Calculated properties

When a MgBr2/BiClTe van der Waals heterostructure is calculated with r2SCAN+rVV10 with HSE06 band edges, the electron barrier from the lower sheet into the upper is 2.25 eV.

When a CaI2/GeI2 van der Waals heterostructure is calculated with r2SCAN+rVV10 with HSE06 band edges, the electron barrier from the lower sheet into the upper is 1.16 eV.

When a CaFI/MoTe2 van der Waals heterostructure is calculated with r2SCAN+rVV10 with HSE06 band edges, the electron barrier from the lower sheet into the upper is 1.86 eV.

We ran r2SCAN+rVV10 with HSE06 band edges on a ZrNI/MgAl2Se4 van der Waals heterostructure and found that its electron barrier from the lower sheet into the upper is -0.923 eV.

When a LaOCl/PbI2 van der Waals heterostructure is calculated with r2SCAN+rVV10 with HSE06 band edges, the electron barrier from the lower sheet into the upper is 2.10 eV.

We ran r2SCAN+rVV10 with HSE06 band edges on a GaSe/BiBrTe van der Waals heterostructure and found that its electron barrier from the lower sheet into the upper is 1.14 eV.

We ran r2SCAN+rVV10 with HSE06 band edges on a MoS2/WSSe van der Waals heterostructure and found that its electron barrier from the lower sheet into the upper is -0.809 eV.

When a PtTeSe/MoSSe van der Waals heterostructure is calculated with r2SCAN+rVV10 with HSE06 band edges, the electron barrier from the lower sheet into the upper is -0.804 eV.

When PbBi2Te4 on PtSTe is calculated with r2SCAN+rVV10 with HSE06 band edges (remark: unreliable, as it has next to no gap), the electron barrier from the lower sheet into the upper is -1.15 eV.

We ran r2SCAN+rVV10 with HSE06 band edges on MoSTe on HfS2 (remark: unreliable, as it has next to no gap) and found that its electron barrier from the lower sheet into the upper is 1.16 eV.

We ran r2SCAN+rVV10 with HSE06 band edges on an InOCl/GeS van der Waals heterostructure and found that its electron barrier from the lower sheet into the upper is -1.35 eV.

When a GaS/SnSe2 van der Waals heterostructure is calculated with r2SCAN+rVV10 with HSE06 band edges, the electron barrier from the lower sheet into the upper is 1.52 eV.

We ran r2SCAN+rVV10 with HSE06 band edges on a WSSe/SnSe2 van der Waals heterostructure (remark: unreliable, as it has next to no gap) and found that its electron barrier from the lower sheet into the upper is 1.70 eV.

We ran r2SCAN+rVV10 with HSE06 band edges on a WSi2N4/In2Se3-tet van der Waals heterostructure and found that its electron barrier from the lower sheet into the upper is 1.02 eV.

When WTeS on WTe2 is calculated with r2SCAN+rVV10 with HSE06 band edges, the electron barrier from the lower sheet into the upper is -0.713 eV.

We ran r2SCAN+rVV10 with HSE06 band edges on a SnS/In2Se3-tet van der Waals heterostructure and found that its electron barrier from the lower sheet into the upper is 1.00 eV.